Computed values

With PET-OMat-S (machine-learned potential), we obtain for Lu2Ru3Si5 (Ibam) a bulk modulus B0 of 161 GPa.